First-principles data

YAgCu in I4mm, No. 107 was studied in HSE06, where its bulk modulus equals 76 GPa.
Au3VTe4 in P-43m, No. 215 was studied in PET-MAD-S 1.6 (machine-learned potential), where its bulk modulus equals 33 GPa.